First-principles data

r2SCAN gives nickel-site aluminum (Al_Ni) in V-Ni compound V3Ni [No. 223] (site fraction 1/8) a density of electronic states g(E) within roughly 0.4 eV on either side of the Fermi level of 1.183 states/eV per atom.
vdW-DF3-opt2 predicts that palladium-site indium (In_Pd) in Ba-Pd-Cu compound Ba8Pd3Cu [No. 166] (site fraction 1/6) has a density of electronic states g(E) within roughly 0.4 eV on either side of the Fermi level of 0.884 states/eV per atom.
SCAN+rVV10 predicts that Al2AsSb [R-3m] has a density of electronic states g(E) within roughly 0.4 eV on either side of the Fermi level of 0.340 states/eV per atom.
SCAN+rVV10 predicts that hafnium oxide (Hf2O) [No. 58] has a density of electronic states g(E) within roughly 0.4 eV on either side of the Fermi level of 0.342 states/eV per atom.
PBEsol gives a neutral tungsten-site vacancy (V_W) (site 3 of 3) in W3Si5C8 [No. 8] (32-atom supercell) a density of electronic states g(E) within roughly 0.4 eV on either side of the Fermi level of 0.189 states/eV per atom.
optB88-vdW predicts that a neutral tungsten-on-copper antisite (W_Cu) (14-fold site) in W-Ru-Cu-Al compound WRuCu2Al6 [No. 38] (30-atom supercell) has a density of electronic states g(E) within roughly 0.4 eV on either side of the Fermi level of 0.404 states/eV per atom.
r2SCAN gives nitrogen-site oxygen (O_N) (next to 4 Ti and 2 Zr) in ordered Zr0.25Ti0.75N [No. 139] (site fraction 1/16) a density of electronic states g(E) within roughly 0.4 eV on either side of the Fermi level of 0.433 states/eV per atom.
r2SCAN gives ordered In0.25Al0.75BAs2 [No. 8] a density of electronic states g(E) within roughly 0.4 eV on either side of the Fermi level of 0.056 states/eV per atom.
HSE06 gives Al substituting for Ge (site 2 of 2) in Pd2Ge [P31m] (1 in 9) a density of electronic states g(E) within roughly 0.4 eV on either side of the Fermi level of 0.207 states/eV per atom.
HISS predicts that Li substituting for Cu (next to 8 Al, 1 Cu and 5 Ir) in Ir2Ni3Cu3Al8 [P4mm] (1 in 6) has a density of electronic states g(E) within roughly 0.4 eV on either side of the Fermi level of 0.240 states/eV per atom.
r2SCAN predicts that the Zr-Ti-Nb-Bi compound Zr5TiNbBi [No. 38] has a density of electronic states g(E) within roughly 0.4 eV on either side of the Fermi level of 1.048 states/eV per atom, an arithmetic mean of the Voigt and Reuss shear moduli of 29.99 GPa, a Young's modulus (Voigt–Reuss–Hill average) of 81.76 GPa, a Hill-averaged Poisson ratio of 0.363, an aggregate compressional wave velocity V_P of 4.276 km/s and a S-wave velocity of the polycrystalline material of 1.982 km/s.
HSE06 gives a neutral hafnium-site vacancy (V_Hf) (12-fold site) in hafnium nickel silicide (Hf3Ni4Si4) [No. 71] (33-atom supercell) a density of electronic states g(E) within roughly 0.4 eV on either side of the Fermi level of 0.343 states/eV per atom.
r2SCAN gives Hf substituting for Zr in Zr4Ru7Si6 [Im-3m] (1 in 8) a density of electronic states g(E) within roughly 0.4 eV on either side of the Fermi level of 0.595 states/eV per atom.
LDA gives NbO [Pm-3m] a density of electronic states g(E) within roughly 0.4 eV on either side of the Fermi level of 0.387 states/eV per atom.
r2SCAN+rVV10 gives palladium-site copper (Cu_Pd) in calcium palladium germanide (Ca5Pd2Ge) [No. 69] (site fraction 1/8) a density of electronic states g(E) within roughly 0.4 eV on either side of the Fermi level of 0.511 states/eV per atom.
MS-PBEl predicts that Ti2WMoTe8 [P-6m2] has a density of electronic states g(E) within roughly 0.4 eV on either side of the Fermi level of 0.326 states/eV per atom.
r2SCAN+rVV10+SOC predicts that Mg2YCu2Ge2 [R-3m] has a density of electronic states g(E) within roughly 0.4 eV on either side of the Fermi level of 0.189 states/eV per atom.
HISS predicts that a neutral nickel-on-zinc antisite (Ni_Zn) in La-Ni-Zn compound LaNi4Zn2 [No. 139] (28-atom supercell) has a density of electronic states g(E) within roughly 0.4 eV on either side of the Fermi level of 0.364 states/eV per atom.
TM predicts that silicon-site bismuth (Bi_Si) (next to 4 C) in Si2C [No. 119] (site fraction 1/20) has a density of electronic states g(E) within roughly 0.4 eV on either side of the Fermi level of 0.215 states/eV per atom.
r2SCAN predicts that La3Ti2N6 [I4/mmm] has a density of electronic states g(E) within roughly 0.4 eV on either side of the Fermi level of 0.301 states/eV per atom.
PBEsol gives Ga substituting for Co in Fe2CoGe [F-43m] (1 in 8) a density of electronic states g(E) within roughly 0.4 eV on either side of the Fermi level of 0.642 states/eV per atom, a near-E_F spin polarization of -9.39 %, a total magnetization of the cell of 40.12 Bohr magnetons and a maximum local spin moment of 2.666 Bohr magnetons.
HSE06 predicts that Ta4Nb4CN3 [No. 156] has a density of electronic states g(E) within roughly 0.4 eV on either side of the Fermi level of 0.327 states/eV per atom.
r2SCAN+rVV10 gives the Ba-Cu-Sn compound BaCuSn [No. 194] a density of electronic states g(E) within roughly 0.4 eV on either side of the Fermi level of 0.670 states/eV per atom.
LDA predicts that a neutral gold-on-calcium antisite (Au_Ca) in calcium gold gallium germanide (CaAu2GaGe) [No. 129] (30-atom supercell) has a density of electronic states g(E) within roughly 0.4 eV on either side of the Fermi level of 0.409 states/eV per atom.